First-principles data

G0W0 from r2SCAN predicts that dysprosium oxide chloride (DyOCl) (P4/nmm, No. 129) (remark: 4f levels left out) has a calculated difference between the direct and fundamental G0W0 band gaps without excitonic effects of 0.04 eV.
G0W0 from r2SCAN gives beryllium molybdate (BeMoO4) (I-4, No. 82) a calculated difference between the direct and fundamental G0W0 band gaps without excitonic effects of 0.18 eV.